Calculated properties

formula; space group; system; functional; remark; result
a free-standing (101) film of 8 cation layers cut from polar orthorhombic (Pca21) ZrO2; -; polar axis c, 1×2 cell, with 1 × (OH⁻ added on the positive face and H⁺ added on the negative face) per 74 Å² cell; r2SCAN+rVV10; not checked against measurements; deviation of the cation interplanar spacing d_7,8 from its bulk value (planes indexed from the surface with positive polarization charge) -10.8 %
reaction Ni(CH2CHCH2)Cp(g) + SiH3CH3(g) → NiSi(s) + CpH(g) + CH3CHCH2(g) + 1/2 H2(g) + CH3(g); -; -; RPBE//rev-vdW-DF2; this method missed its lab check, putting depositions too far uphill; "E_elec(products) − E_elec(reactants) 0.02 eV; Gibbs reaction energy at 200 °C, all gases at 1 bar each -1.02 eV; Gibbs reaction energy at 300 °C, all gases at 1 bar each -1.23 eV; Gibbs reaction energy at 400 °C, all gases at 1 bar each -1.44 eV"
aqueous conversion of [Ge(C6H6O7)(OH)2(H2O)] (trigonal bipyramidal, singlet, ligand bound by 1 alcohol O and 1 carboxyl O, protonated at carboxyl O ×2) to [Ge(C6H6O7)(OH)2] (tetrahedral, singlet, ligand bound by 1 alcohol O and 1 carboxyl O, protonated at carboxyl O ×2); -; "balanced by liquid water; ligand, in any protonation state: citrate"; r2SCAN-D4/SMD//B3LYP-D4 with no outer waters; not checked against measurements; standard-state Gibbs free energy change (25 °C) 6.6 kJ mol⁻¹
wurtzite GaN; P63mc; Li on Ga's site next to interstitial Li, charge -1, Cs symmetry; HSE06 at r2SCAN's lattice; further local modes may be missing; "defect bond length d_Li-N (2nd shortest) 1.895 Å; d_min(Li–N) at the defect 1.845 Å"
V interstitial in a-Ti37Al27C36; -; relaxed from the largest voids, mean over sites; RPBE on r2SCAN geometries; "the same calculation in r2SCAN missed its lab check; a learned potential made the glass; the glass settled further at some sites; single hops understate the barrier to diffusion"; "Em of the easiest single hop 0.90 eV; solution energy at the saddle point of the lowest-barrier hop, relative to bulk V 1.23 eV"
clean germanium (001) surface with a 2×1 reconstruction; -; reaction SiH3Cl(g) → SiH2Cl* + H* (dissociative adsorption) at neighbouring atoms of two dimers in one row (bare Ge and bare Ge), 2.56 nm² cell; transition-state theory on HSE06-D3(BJ)//r2SCAN+rVV10; r2SCAN+rVV10 missed its lab check on barriers; "log rate (base 10, s⁻¹ per free site) with the gas at 1 Torr as the initial state, at 300 °C 0.6; log rate (base 10, s⁻¹ per free site) with the gas at 1 Torr as the initial state, at 400 °C 0.8; log rate (base 10, s⁻¹ per free site) with the gas at 1 Torr as the initial state, at 500 °C 0.9; log k (base 10, s⁻¹) referenced to the adsorbed state, T = 300 °C 6.6; log k (base 10, s⁻¹) referenced to the adsorbed state, T = 400 °C 7.3; log k (base 10, s⁻¹) referenced to the adsorbed state, T = 500 °C 7.9"
gas-phase reaction TiEt(OMe)3 → TiH(OMe)3 + C2H4; -; -; r2SCAN-D4//PBE0-D3(BJ); not checked against measurements; ΔH_298K for the reaction 133.6 kJ mol⁻¹
Rh; Fm-3m; interstitial I, another low site, I takes a site of Rh and pushes that atom out, I next to 9 Rh, host Rh displaced off the lattice sites, 0.56 Å from the nearest ideal Rh site; DFT-r2SCAN; -; closest I-Rh contact 2.38 Å
gaseous CuHF; -; name: fluorohydridocopper; ωB97X-D3(BJ); -; "Hirshfeld partial charge on copper 0.66 e; Hirshfeld partial charge on hydrogen -0.19 e; Hirshfeld partial charge on fluorine -0.47 e; integrated spin density on the Cu atom (Hirshfeld partitioning) 0.89; integrated spin density on the H atom (Hirshfeld partitioning) 0.09; integrated spin density on the F atom (Hirshfeld partitioning) 0.03"
organosilicate glass (SiCOH) with two methyl groups to three Si (modelled as Si27C18O45H54); -; reaction Si-O + CH3OH → Si-OCH3 + H-O of one molecule with one Si-O bond, at one 1.62 Å bond picked as typical, with the attacked Si bonded to 4 O, and the leaving O to 2 Si at an angle of 145° to the bond; r2SCAN on r2SCAN+rVV10 geometries; "barely checked against measurements; the glass is a bond-switching model; probably about 0.2 eV too low, to judge by coupled cluster on molecules"; "energy of the activated complex relative to the free gas and the bare glass 1.64 eV; activation energy relative to the molecule's lowest-energy state next to the bond 1.88 eV"
In-Zn-O in the amorphous phase (In:Zn at. ratio 1:1); -; "In atom (bonded to 5 O; 3.13 Å from the defect) at an O vacancy holding two H (charge +2; as one H on metal and a hydroxyl; the missing O was bonded to 3 In and 1 Zn; nearest metals Zn at 1.9 Å, In at 2.2 Å, In at 2.2 Å, In at 2.7 Å and Zn at 3.3 Å)"; HSE06 on r2SCAN geometries; "such values missed their lab check, which had only other elements; a learned potential made the glass; the structure isn't a minimum in HSE06"; indium-115 quadrupolar coupling C_Q -320 MHz
dipolar dissociation (DD) channel e⁻ + HfHCl2 → Cl⁻ + [HfHCl]⁺ + e⁻ (gas phase); -; -; B2GP-PLYP-D3(BJ)//ωB97X-D3(BJ); not checked against measurements; thermochemical threshold at 0 K 9.06 eV
amorphous InGaZnO4 with a low mass density of 4.75 g cm⁻³; -; "O atom (bonded to 1 Ga and 2 Zn; 3.79 Å from the defect) at interstitial H (charge +1; as a hydroxyl; nearest metals Ga at 2.4 Å, Zn at 2.5 Å, Zn at 2.7 Å, Zn at 2.7 Å and Zn at 3.2 Å)"; DFT-r2SCAN; "such values missed their lab check; a learned potential made the glass"; "C_Q(¹⁷O) 5.61 MHz; EFG tensor asymmetry 0.35"
Na adatom on a free-standing 1H-MoTe2 monolayer containing a single top-layer Te vacancy; -; -; RPBE on r2SCAN+rVV10 geometries; not checked against measurements; "penetration barrier from above, relative to the landing site 4.01 eV; Eb(bottom→top) through the sheet, referenced to the landing site 4.01 eV"
the first intermediate in the aqueous cleavage of the Sn-O bond of Sn(OH)3-OIn(OH)2(H2O) (a cluster model of an oxide of In, Ga, Zn or Sn, such as IGZO or ITO) by HF2⁻; -; "3 further explicit waters, etchant at 1 mol/L, a path on which the metal first binds the new group; at this point: with the bond whole and a new group other than water on the metal"; ωB97M-V/SMD//B3LYP-D4; -; "Wiberg index of the scissile Sn–O bond to the leaving group 0.38; intrinsic atomic orbital (IAO) charge on the Sn center 1.97 e; IAO atomic charge on the departing O atom -0.89 e; Wiberg bond index of the newly formed Sn–F bond 0.43"
dissociation of SiF3(O2CH)⁺ into SiF3⁺ and O2CH in the gas phase; -; -; ωB97M-V//ωB97X-D3(BJ); not checked against measurements; ΔE of dissociation at 0 K 3.24 eV